TiNb<sub>2</sub>AlC<sub>2</sub> [P6<sub>3</sub>/mmc, no. 194] was studied in PET-OMAD-S (machine-learned potential) (remark: without LO-TO splitting), where its maximum zone-center phonon frequency (no LO-TO splitting) equals 640 1/cm.
Within DFT (r2SCAN), Hf<sub>5</sub>Ti<sub>3</sub>W<sub>6</sub> [Pm, no. 6] is found to have a ΔE<sub>f</sub> of 0.12 eV atom⁻¹.
Within HSE06+D3(BJ), H5NCl2 [Imm2] is found to have a computed minimum direct band gap of 6.897 eV.
Within DFT (r2SCAN), Ge<sub>5</sub>Si<sub>7</sub>C<sub>4</sub> [Pm, no. 6] (at 5 gigapascals) is found to have an average volume per atom of 15.0 Å^3/atom.
MoNb6Au [Amm2] was studied in DFT-PBEsol, where its DOS within ~0.2 eV of E<sub>F</sub> equals 0.829 states/eV per atom.
Within DFT (r2SCAN), Pt<sub>4</sub>Ag<sub>2</sub>InGa [P4/mmm, no. 123] (+1% (001) biaxial strain) is found to have a DOS within ~0.4 eV of E<sub>F</sub> of 0.271 states/eV per atom, an energy relative to the unstrained structure of 1.315 meV/atom and a mean biaxial stress (tension positive) of 1.570 GPa.
Within DFT (r2SCAN), Ti<sub>3</sub>VN<sub>4</sub> [Cmmm, no. 65] (-2.25% (001) biaxial strain) is found to have an a-axis length of 5.803 angstrom, a unit cell dimension b of 8.226 angstrom, a lattice constant c of 3.022 angstrom, a ρ of 5.769 g cm⁻³, an average nearest-neighbor distance ⟨d<sub>NN</sub>⟩ of 2.056 angstrom and a shortest Ti–X distance (X in the first shell) of 2.057 angstrom.
Ag2BiPO6 [C2/m] was studied in PET-MAD-S 1.6 (machine-learned potential) (remark: without LO-TO splitting), where its maximum zone-center phonon frequency (no LO-TO splitting) equals 1062 1/cm.
Ag4Cl2IBr [Aem2] was studied in GFN1-xTB (tight binding), where its transverse wave speed c<sub>T</sub> in a polycrystalline solid equals 1.137 km s⁻¹ and its elastic Debye temperature θ<sub>D</sub> equals 122.9 K.
Zr<sub>10</sub>Cu<sub>4</sub>InGa [Cmmm, no. 65] (at 10 gigapascals) was studied in DFT (r2SCAN), where its maximum distance from Ga to its first-shell neighbors equals 3.023 angstrom and its volumetric change equals -7.643 %.
Within r²SCAN0, α-CF<sub>4</sub> [C2/c, no. 15] (at 4 gigapascals) is found to have a computed bandgap of 13.94 eV.
Rb<sub>2</sub>CuPo<sub>2</sub> [Ibam, no. 72] was studied in PET-MAD-S 1.6 (machine-learned potential), where its average volume per atom equals 39.6 Å^3/atom.
Within DFT-PBEsol, Mg<sub>2</sub>ScPd<sub>9</sub> [R-3m, no. 166] (at 16 gigapascals) is found to have an average volume per atom of 15.2 Å^3/atom.
Within hybrid DFT (HSE06), GaB<sub>4</sub>As<sub>3</sub>PSb [P1, no. 1] (-2% (100) biaxial strain) is found to have a computed minimum direct band gap of 2.083 eV.
Within PET-OMat-S (machine-learned potential), Sc<sub>2</sub>In<sub>2</sub>SbTe<sub>3</sub> [Imm2, no. 44] is found to have a G<sub>VRH</sub> of 17.49 GPa, a Hill Young's modulus E<sub>H</sub> of 45.92 GPa, a Poisson's ratio (Voigt–Reuss–Hill average) of 0.313, a speed of sound (longitudinal, polycrystalline) of 3.346 km s⁻¹, a transverse wave speed c<sub>T</sub> in a polycrystalline solid of 1.746 km s⁻¹ and an elastic Debye temperature θ<sub>D</sub> of 187.5 K.
Within DFT-PBEsol, Pd<sub>2</sub>Mn [Pnma, no. 62] (remark: not the ground state) is found to have a magnetic moment of 1.49 μB per atom.
Ga<sub>5</sub>AlP<sub>3</sub>As<sub>3</sub> [P3m1, no. 156] was studied in PET-OMAD-S (machine-learned potential), where its lowest ω<sub>opt</sub>(Γ) (< 0 if imaginary) equals 39.51 1/cm.
Ir<sub>4</sub>Hg<sub>3</sub>Si [I4/mmm, no. 139] was studied in DFT (r2SCAN), where its DOS within ~0.2 eV of E<sub>F</sub> equals 0.597 states/eV per atom.
Within DFT (LDA), PbP [R-3m] is found to have an average volume per atom of 27.1 Å^3/atom.
Within SevenNet-0 (machine-learned potential), Tl<sub>3</sub>SeO<sub>4</sub>F [I4/mcm, no. 140] is found to have a ΔE<sub>f</sub> of -1.05 eV atom⁻¹.
Within r²SCAN-L, Ga<sub>3</sub>Al<sub>3</sub>N<sub>4</sub>Sb<sub>2</sub> [P3m1, no. 156] is found to have an average volume per atom of 16.2 Å^3/atom.
Within optB88-vdW, LaPtGa5 [P4/mmm] (remark: doubtful) is found to have a DOS within ~0.2 eV of E<sub>F</sub> of 0.438 states/eV per atom.
Within vdW-DF2, Ta<sub>7</sub>NbC<sub>4</sub> [Pm, no. 6] is found to have a DOS within ~0.4 eV of E<sub>F</sub> of 0.290 states/eV per atom.
Co<sub>4</sub>ZnAl<sub>3</sub> [P4/mmm, no. 123] was studied in PET-OMat-S (machine-learned potential) (remark: without LO-TO splitting), where its maximum zone-center phonon frequency (no LO-TO splitting) equals 396 1/cm.
Within SevenNet-l3i5 (machine-learned potential), Co<sub>5</sub>Ni<sub>3</sub>Cu<sub>2</sub> [Amm2, no. 38] is found to have an average volume per atom of 11.0 Å^3/atom.
Within MS-PBEl, Pt<sub>3</sub>Au<sub>8</sub> [C2/m, no. 12] (remark: doubtful: it includes the strain energy of another functional's geometry) is found to have a ΔE<sub>f</sub> of 0.05 eV atom⁻¹.
Sc3GeN [Pm-3m] was studied in r²SCAN+SOC, where its DOS within ~0.2 eV of E<sub>F</sub> equals 0.562 states/eV per atom.
Hf<sub>3</sub>Zr<sub>2</sub>In<sub>3</sub> [Immm, no. 71] was studied in HSE03, where its computed bandgap equals 0.00 eV.
ZnV<sub>2</sub>Se<sub>4</sub> [C2/m, no. 12] (+1% (001) biaxial strain) was studied in DFT (r2SCAN), where its a-axis length equals 13.84 angstrom, its unit cell dimension b equals 3.486 angstrom, its lattice constant c equals 6.105 angstrom, its ρ equals 6.097 g cm⁻³, its average nearest-neighbor distance ⟨d<sub>NN</sub>⟩ equals 2.505 angstrom and its shortest Se–X distance (X in the first shell) equals 2.454 angstrom.
Within rVV10, C<sub>22</sub>H<sub>2</sub>F<sub>10</sub>O<sub>2</sub>S<sub>3</sub> [P-1, no. 2] is found to have a ΔE<sub>f</sub> of -0.53 eV atom⁻¹.
Within SevenNet-0 (machine-learned potential), Co<sub>2</sub>Ga<sub>3</sub> [P-3m1, no. 164] is found to have a bulk modulus of 125 GPa.
Within OFR2, MgY<sub>2</sub>Ag [Fm-3m, no. 225] is found to have a DOS within ~0.2 eV of E<sub>F</sub> of 1.057 states/eV per atom, a mean carrier speed at the Fermi energy of 2.918 10⁵ m/s and a total-energy difference E − E_P4/mmm of 47.56 meV/atom.